Within r²SCAN, La1 Rh5 Sb2 (Immm, #71) is found to have a density of states at the Fermi level with spin-orbit coupling of 0.65 per eV per atom. Within r2SCAN+rVV10, Pd2AuTe6 (P-31m) is found to have a density of states at the Fermi level with spin-orbit coupling of 0.58 per eV per atom. Within r²SCAN, Cr1 Fe2 Pt1 (I-4m2, #119) is found to have a density of states at the Fermi level with spin-orbit coupling of 0.76 per eV per atom and a spin-orbit-corrected cohesive energy E_coh of 4.62 eV per atom. Within r²SCAN, Sc3 Sn1 (Pm-3m, #221) is found to have a density of states at the Fermi level with spin-orbit coupling of 0.63 per eV per atom. Within r2SCAN+rVV10, Nd5 Sb3 (P63/mcm, #193) is found to have a density of states at the Fermi level with spin-orbit coupling of 0.84 per eV per atom. Within r²SCAN, Mg1 Rh2 Sn1 (P4/mmm, #123) is found to have a density of states at the Fermi level with spin-orbit coupling of 0.26 per eV per atom. Within r²SCAN, Al1 Ga4 Ir5 (P4/mmm, #123) is found to have a density of states at the Fermi level with spin-orbit coupling of 0.36 per eV per atom. Within r²SCAN, Au6 In1 Sc1 (C2/m, #12) is found to have a density of states at the Fermi level with spin-orbit coupling of 0.33 per eV per atom. Fe1 Nb14 W1 (Cmmm, #65) was studied in r²SCAN, where its density of states at the Fermi level with spin-orbit coupling equals 1.13 per eV per atom and its spin-orbit-corrected cohesive energy E_coh equals 6.30 eV per atom. PtZn2Ga (C2/m) was studied in r²SCAN, where its density of states at the Fermi level with spin-orbit coupling equals 0.23 per eV per atom. Within r²SCAN, FePd12Pt3 (P4/mmm) is found to have a density of states at the Fermi level with spin-orbit coupling of 1.20 per eV per atom. Within r²SCAN, Ta2Rh3Zn (P-3m1) is found to have a density of states at the Fermi level with spin-orbit coupling of 0.57 per eV per atom and a spin-orbit-corrected cohesive energy E_coh of 5.89 eV per atom.